formula & space group & method & result \\
\hline
ordered LiTe$_{0.5}$S$_{1.5}$ & #14 & r²SCAN & nearest neighbours (Te–S) 2.36 Å; nearest neighbours (Li–S) 2.52 Å \\
YRuIrB2 & I-4m2 & r²SCAN & nearest neighbours (Ir–B) 2.12 Å; nearest neighbours (Ru–B) 2.12 Å; nearest neighbours (Y–Ru) 3.06 Å \\
AcMoO4Br & C2/m & r²SCAN & nearest neighbours (Mo–O) 1.75 Å; nearest neighbours (Ac–O) 2.53 Å; nearest neighbours (Ac–Br) 3.12 Å \\
Ba$_5$Sr$_2$Ca$_2$ & #164 & r²SCAN & nearest neighbours (Ba–Ba) 4.01 Å; nearest neighbours (Ba–Ca) 4.04 Å; nearest neighbours (Sr–Ca) 4.15 Å; nearest neighbours (Ba–Sr) 4.22 Å \\
Y$_4$Pt$_5$Cu & #12 & r²SCAN & nearest neighbours (Pt–Cu) 2.63 Å; nearest neighbours (Pt–Pt) 2.82 Å; nearest neighbours (Y–Pt) 2.86 Å \\
ZnScF$_5$ & #15 & r²SCAN & nearest neighbours (Zn–F) 1.90 Å; nearest neighbours (Sc–F) 1.99 Å \\
TlAc$_3$O$_3$ & #12 & r2SCAN+rVV10 & nearest neighbours (Ac–O) 2.39 Å; nearest neighbours (Tl–Tl) 3.50 Å \\
Sc$_3$RhIn$_2$ & #65 & r²SCAN & nearest neighbours (Sc–Rh) 2.71 Å; nearest neighbours (Sc–In) 2.93 Å \\